Simulation summary

* 4H-SiC, C self-interstitial next to an O interstitial defect (C<sub>i</sub>–O<sub>i</sub>), 4H polytype, charge +1, Cs symmetry, local vibrational mode: the 3rd highest of 4: r2SCAN isotope shift of the harmonic wavenumber (¹³C in place of ¹²C at the defect's C) -5.2 cm-1, isotope shift of the harmonic wavenumber (¹⁸O in place of ¹⁶O at the defect's O) -37.0 cm-1
* Si, substitutional B next to a H interstitial defect (B<sub>Si</sub>–H<sub>i</sub>), charge 0, C3v symmetry, local vibrational mode: the 3rd highest of 3: r2SCAN isotope shift of the harmonic wavenumber (¹⁰B in place of ¹¹B at the defect's B) 18.6 cm-1